[r²SCAN with semicore states] low-density a-InGaZnO4 (ρ = 5.24 g/cm³), Ga atom (bonded to 5 O at 1.84 to 2.33 Å), defect-free, quenched sample 7 (remark: such values missed their lab check; a learned potential made the glass): quadrupole coupling C_Q of ⁷¹Ga = 20.1 MHz
[DFT (r2SCAN)] a-Ga-Zn-O (cation ratio Ga:Zn = 5:1), Ga atom (bonded to 4 O; 2.91 Å from the defect) at an O vacancy (charge +2; the missing O was bonded to 1 Ga and 2 Zn; nearest metals Ga at 2.3 Å, Zn at 2.9 Å, Ga at 2.9 Å, Zn at 2.9 Å and Ga at 3.3 Å) (remark: such values missed their lab check; a learned potential made the glass): quadrupole coupling C_Q of ⁷¹Ga = 20.1 MHz, field-gradient asymmetry η = 0.63
[HSE06 on r²SCAN geometries] am-Ga2O3, Ga atom (bonded to 4 O; 3.04 Å from the defect) at an O vacancy (charge +2; the missing O was bonded to 3 Ga; nearest metals Ga at 2.3 Å, Ga at 2.4 Å, Ga at 2.7 Å, Ga at 3.0 Å and Ga at 3.3 Å) (remark: such values missed their lab check; a learned potential made the glass): quadrupole coupling C_Q of ⁷¹Ga = 30.2 MHz
[HSE06 on r²SCAN geometries] In-Ga-Zn oxide (amorphous, 2:3:1 metal atomic ratio), Ga atom (neighbours O at 1.84, 1.90 and 1.91 Å; H at 1.53 Å; nearest metal Ga at 2.87 Å; 1.53 Å from the defect) at an O vacancy holding one H (charge -1; as H on metal; the missing O was bonded to 1 In, 2 Ga and 1 Zn; nearest metals Zn at 1.5 Å, Ga at 1.8 Å, Ga at 2.1 Å, Zn at 2.6 Å and In at 3.6 Å) (remark: such values missed their lab check; a learned potential made the glass; metals trap two of the electrons, and in HSE06 such forms are almost never as stable as charge +1): quadrupole coupling C_Q of ⁷¹Ga = -38.8 MHz, field-gradient asymmetry η = 0.79
[DFT (r2SCAN)] In-Ga-Zn oxide (amorphous, 1:3:2 metal atomic ratio), Ga atom (bonded to 4 O; 3.14 Å from the defect) at interstitial H (charge -1; as a hydroxyl; nearest metals Zn at 2.6 Å, In at 2.6 Å, In at 2.7 Å, Ga at 3.0 Å and Ga at 3.1 Å) (remark: such values missed their lab check; a learned potential made the glass; metals trap two of the electrons, and in HSE06 such forms are almost never as stable as charge +1): quadrupole coupling C_Q of ⁷¹Ga = -11.6 MHz, field-gradient asymmetry η = 0.56
[LAK on r²SCAN geometries] amorphous In-Ga oxide (In:Ga = 3:1), Ga atom (bonded to 4 O; 3.30 Å from the defect) at an O vacancy holding one H (charge -1; as H on metal; the missing O was bonded to 2 In and 2 Ga; nearest metals Ga at 2.0 Å, In at 2.2 Å, In at 2.4 Å, Ga at 2.5 Å and Ga at 3.3 Å) (remark: such values missed their lab check; a learned potential made the glass; it may ionize in a larger cell; metals trap two of the electrons, and in HSE06 such forms are almost never as stable as charge +1; includes a lasting rearrangement of the glass): quadrupole coupling C_Q of ⁷¹Ga = 8.7 MHz
[HSE06 on r²SCAN geometries] amorphous In-Ga-Zn oxide (In:Ga:Zn = 1:2:1), Ga atom (bonded to 5 O; 2.39 Å from the defect) at interstitial H (charge +1; as a hydroxyl; nearest metals Ga at 2.4 Å, Ga at 2.4 Å, Zn at 2.4 Å, Ga at 2.7 Å and Zn at 2.9 Å) (remark: such values missed their lab check; a learned potential made the glass; the sign means little, as η is near 1): quadrupole coupling C_Q of ⁷¹Ga = -5.2 MHz
[HSE06 on r²SCAN geometries] In-Ga-Zn oxide (amorphous, 3:1:2 metal atomic ratio), Ga atom (bonded to 4 O; to 5 O without the defect; 2.28 Å from the defect) at an O vacancy holding one H (charge +1; as H on metal; the missing O was bonded to 2 In, 1 Ga and 1 Zn; nearest metals In at 2.0 Å, In at 2.2 Å, Ga at 2.3 Å, Zn at 2.9 Å and Ga at 3.3 Å) (remark: such values missed their lab check; a learned potential made the glass): quadrupole coupling C_Q of ⁷¹Ga = 13.1 MHz
[LAK on r²SCAN geometries] In-Ga-Zn oxide (amorphous, 1:3:6 metal atomic ratio), Ga atom (bonded to 4 O; to 5 O without the defect; 2.27 Å from the defect) at an O vacancy (charge +2; the missing O was bonded to 2 In, 1 Ga and 1 Zn; nearest metals In at 2.0 Å, Zn at 2.2 Å, Ga at 2.3 Å, In at 2.7 Å and Zn at 3.3 Å) (remark: such values missed their lab check; a learned potential made the glass; includes a lasting rearrangement of the glass): quadrupole coupling C_Q of ⁷¹Ga = 24.0 MHz
[HSE06 on r²SCAN geometries] a-In-Ga-O (cation ratio In:Ga = 1:1), Ga atom (bonded to 4 O; 3.15 Å from the defect) at an O vacancy holding one H (charge +1; as H on metal; the missing O was bonded to 3 In; nearest metals In at 2.0 Å, In at 2.1 Å, In at 2.5 Å, Ga at 3.2 Å and In at 3.5 Å) (remark: such values missed their lab check; a learned potential made the glass): quadrupole coupling C_Q of ⁷¹Ga = 18.9 MHz
[HSE06 on r²SCAN geometries] In-Ga-Zn oxide (amorphous, 4:1:1 metal atomic ratio), Ga atom (bonded to 5 O at 1.85 to 2.07 Å) (the lower in coupling of 2 such), defect-free, quenched sample 2 (remark: such values missed their lab check; a learned potential made the glass): quadrupole coupling C_Q of ⁷¹Ga = -12.7 MHz
[LAK on r²SCAN geometries] In-Ga-Zn oxide (amorphous, 2:2:1 metal atomic ratio), Ga atom (bonded to 4 O at 1.87 to 1.90 Å), defect-free, quenched sample 2 (remark: such values missed their lab check; a learned potential made the glass): quadrupole coupling C_Q of ⁷¹Ga = -16.7 MHz
[DFT (r2SCAN)] In-Ga-Zn oxide (amorphous, 1:1:4 metal atomic ratio), Ga atom (bonded to 4 O; 3.26 Å from the defect) at an O vacancy holding two H (charge 0; as two H on metals; the missing O was bonded to 1 Ga and 2 Zn; nearest metals Zn at 1.8 Å, Zn at 1.9 Å, Ga at 2.4 Å, Zn at 3.3 Å and Ga at 3.3 Å) (remark: such values missed their lab check; a learned potential made the glass): quadrupole coupling C_Q of ⁷¹Ga = -8.5 MHz, field-gradient asymmetry η = 0.67
[LAK on r²SCAN geometries] amorphous In-Ga-Zn oxide (In:Ga:Zn = 2:1:1), Ga atom (bonded to 4 O; 3.02 Å from the defect) at interstitial H (charge +1; as a hydroxyl; nearest metals Zn at 2.6 Å, In at 2.6 Å, In at 2.6 Å, Zn at 3.0 Å and Ga at 3.0 Å) (remark: such values missed their lab check; a learned potential made the glass): quadrupole coupling C_Q of ⁷¹Ga = -19.6 MHz